Computed values

[LAK on r2SCAN geometries] InGaZnO4 (amorphous, low density, 5.53 g/cm³), In atom (bonded to 6 O; 3.66 Å from the defect) at an O vacancy holding one H (charge +1; as H on metal; the missing O was bonded to 2 In and 1 Zn; nearest metals In at 1.9 Å, In at 2.0 Å, In at 3.2 Å, Zn at 3.4 Å and In at 3.4 Å) (remark: such values missed their lab check, which had only other elements; a learned potential made the glass; includes a lasting rearrangement of the glass): ¹¹⁵In nuclear quadrupole coupling constant (C_Q) = -309 MHz